Simulation summary

Q: What does BLYP give for intermetallic Ir₅Rh (Amm2)?
A: The electronic density of states near the Fermi level (within about 0.2 eV) is 1.224 states/eV per atom.

Task: estimate the HSEsol result for Nb₃Si₅C₈ (P3m1).
Answer: electronic density of states near the Fermi level (within about 0.4 eV) 0.250 states/eV per atom